When a sheet of WMo2S6 (+4.5% biaxial strain in its plane) is calculated with rev-vdW-DF2, the mean electron mass is 0.32 electron masses.
We ran r²SCAN on SnCl2F (I4/mmm) (at 6 GPa) and found that its mean electron mass is 0.24 electron masses.
When tetragonal SrCaTi2N4 (P4mm) is calculated with WC (remark: doubtful), the mean electron mass is 0.22 electron masses.
We ran r²SCAN on orthorhombic Mg3ZnSeS2Te (Fmm2) and found that its mean electron mass is 0.23 electron masses.